Task: estimate the r2SCAN, from the optical spectrum result for ThMg (P4/nmm).
Answer: Drude plasma energy ħω_p 4.13 eV

Q: What does r2SCAN, from the optical spectrum give for LaGeBi (Cmcm) (wavelength: 633, thickness: 10)?
A: The Drude plasma energy ħω_p is 4.88 eV.

Task: estimate the r2SCAN+rVV10, from the optical spectrum result for MgBi<sub>3</sub>O<sub>6</sub> (R-3, no. 148).
Answer: Drude plasma energy ħω_p 0.91 eV

Q: What does PBEsol, from the optical spectrum give for Ir<sub>3</sub>ScB<sub>2</sub> (P6/mmm, no. 191) (wavelength: 633, thickness: 10)?
A: The Drude plasma energy ħω_p is 3.94 eV.

Task: estimate the r2SCAN, from the optical spectrum result for YNiB4 (I4/mmm).
Answer: Drude plasma energy ħω_p 2.76 eV

Q: What does r2SCAN, from the optical spectrum give for Bi<sub>3</sub>Ca<sub>7</sub>O<sub>2</sub> (Cmmm, no. 65)?
A: The Drude plasma energy ħω_p is 2.14 eV.

Task: estimate the r2SCAN, from the optical spectrum result for AuCu<sub>5</sub> (Cmmm, no. 65).
Answer: Drude plasma energy ħω_p 8.19 eV

Q: What does r2SCAN, from the optical spectrum give for InNi<sub>3</sub> (P6<sub>3</sub>/mmc, no. 194)?
A: The Drude plasma energy ħω_p is 2.80 eV.